Computed values

Hf4MoPd [P4/mmm], (110) surface, 7.0 Å film; optB88-vdW; density of states N(E) averaged over approximately E<sub>F</sub> ± 0.2 eV 1.059 states/eV per atom